DFT results

Crystal & System & Theory & Remark & Base-10 logarithm of the zero-point-corrected forward rate in s⁻¹ at 125 °C & Base-10 logarithm of the zero-point-corrected forward rate in s⁻¹ at 400 °C & log10 k_−1 (k_−1 in s⁻¹, reverse step, ZPE-corrected) at 125 °C & log10 k_−1 (k_−1 in s⁻¹, reverse step, ZPE-corrected) at 400 °C \\
\hline
a C dangling bond (backed by three Si) near the interface of SiO2 on the polar faces of 4H-SiC & 0.8 Å into the 4H-SiC from interface 2, the C face, (000-1), of 4H-SiC against SiO2, total charge 0, reaction: C• + H2O → C-OH + H & HISS + transition-state theory with a kT/h prefactor & one path at one site in one model; not checked against measurements & -18.0 & -5.2 & -0.6 & 5.2 \\
silicon dangling bond with three oxygen back bonds near the interface between SiO2 and Si(001) (model 2) & 2.6 Å into the amorphous SiO2 from interface 1, total charge 0, reaction: Si-H + H′2 → Si-H′ + HH′ & HSE06 + transition-state theory with a kT/h prefactor & one path at one site in one model; this method missed its lab check & -23.2 & -8.2 & -22.3 & -7.7 \\